r2SCAN + spin-orbit coupling predicts that FeCoSi2 in P2_1, #4 has a magnetic anisotropy constant of 0.048 MJ/m³, a magnetic anisotropy energy of 0.0065 meV per magnetic atom and a spin magnetisation of 0.28 T.
r²SCAN gives La5Y3 in P4/mmm, #123 a nearest neighbours (La–Y) of 3.65 Å and a nearest neighbours (La–La) of 3.73 Å.
r²SCAN predicts that ordered LaIn0.5Ga0.5 in P4/mmm, #123 (remark: metallic, and in good metals electrons carry most of the heat) has a bulk over shear modulus of 2.19, a longitudinal sound speed of 3.59 km/s, a transverse sound speed of 1.91 km/s, a mean sound speed of 2.14 km/s, a Debye temperature of 207 K and a minimum lattice thermal conductivity of 0.44 W/(m K).
r²SCAN predicts that Ti2TaAl in Cmcm, #63 has a permittivity at 633 nm (ε1) of 2.8 and a permittivity at 633 nm (ε2) of 22.
r²SCAN predicts that BaIn2Sn2 in I4/mmm has a volume of 32.0 Å³/atom.
r²SCAN predicts that K3ErSi2O7 in P6_3/mcm, #193 has a formation energy of -2.96 eV/atom.
r2SCAN+rVV10 predicts that Tl2Pb(SeO4)2 in R-3m, #166 has an electron mass (in the ab plane) of 0.84 m_e and an electron mass (along c) of 0.51 m_e.
r²SCAN predicts that MgAg5 in Cmmm, #65 has a permittivity at 633 nm (ε1) of -18 and a permittivity at 633 nm (ε2) of 2.1.